Ba₄GeP [P4/mmm], neutral point defect V(Ge), 24-atom cell, chemical potentials of the pure elements
functional: r2SCAN+SOC
remark: doubtful: it includes the strain energy of another functional's geometry
formation energy: 2.5 eV

Pd8Zn2Sb [C2/m], (110) surface, 7.7 Å film
functional: HSE06 hybrid DFT
D(E) averaged from about 0.2 eV below to about 0.2 eV above EF: 0.261 states/eV per atom